{"formula": "monoclinic hafnium dioxide", "case": "O(i)–Si(Hf) complex, charge -2, at a 3-fold site of O, C1 symmetry, atom: the defect's O, with 3 Hf and 3 O as neighbours", "xc": "DFT-r2SCAN", "largest eigenvalue of the on-site force-constant matrix (all other atoms held fixed) [eV/Å²]": 22.0, "on-site IFC (intermediate axis, other atoms fixed) [eV/Å²]": 16.2, "on-site force constant along the softest direction (all other atoms fixed) [eV/Å²]": 7.33}
{"formula": "4H-silicon carbide", "sg": "P6_3mc", "case": "O(i)–N(C) complex, 4H, k site of the C sublattice, charge state 0 with S = 1/2, near-Cs symmetry", "xc": "PBEsol on HSE06 geometries", "remark": "this charge is never the stable one", "combined contribution of all carbon atoms to the net spin magnetisation [electrons]": 0.28, "combined contribution of all nitrogen atoms to the net spin magnetisation [electrons]": 0.05, "combined contribution of all oxygen atoms to the net spin magnetisation [electrons]": 0.01, "combined contribution of all silicon atoms to the net spin magnetisation [electrons]": 0.66}
{"formula": "an interstitial O2 molecule in amorphous In-Ga-Zn oxide (In:Ga:Zn = 1:1:2)", "case": "at a site beside a void where it rests at charge 0 as a triplet O2 molecule, with O bonded to no metal, and O bonded to no metal", "xc": "DFT-HSE06", "remark": "a learned potential made the glass; not checked against measurements, and a related check on crystals missed; one site in one model", "effective correlation energy U [eV]": 0.50}
{"formula": "rupture of the Si–N linkage of Si(OH)3–NHSiF3 (a molecular model of silicon nitride) by HF and H3O⁺ acting together in water", "case": "3 extra explicit H2O, [preassociated etchant] = 1 M, associative mechanism", "xc": "ωB97M-V/SMD//B3LYP-D4", "remark": "this method missed its lab check", "Gibbs free energy of the reactant complex relative to the separated reactants at 25 °C [kJ mol⁻¹]": 26.3, "Gibbs free energy of the first transition state (Si-F bond formation and H transfer) relative to the separated reactants at 25 °C [kJ mol⁻¹]": 52.9, "relative free energy ΔG of the adduct IM1 at 25 °C (separated reactants taken as zero) [kJ mol⁻¹]": 32.4, "Gibbs energy ΔG of the 2nd intermediate (addition complex) relative to the infinitely separated reactants at 25 °C [kJ mol⁻¹]": 4.1, "G(TS3, H transfer) − G(isolated reactants) at 25 °C [kJ mol⁻¹]": 37.5, "free energy of adduct intermediate IM3 with respect to the isolated reactants at 25 °C [kJ mol⁻¹]": 11.3}